## clean Co(0001), surface Co atom (bonded to 9 Co, and to 2 F of the adsorbate; 0.1 Å above the adsorbate-free surface's top heavy atom) beside reacted F2 (split into 2 × F (on Co)), θ = 1.19 nm⁻²
RPBE ΔSCF on r2SCAN+rVV10 geometries results
remark: its lab check passed, but had no case like this; its calibration, in a metal, may not carry over; other products may be lower; about the mean of a spin-split line
Co 2p3/2 BE (vs. E_F, one-point calibration to experiment): 778.10 eV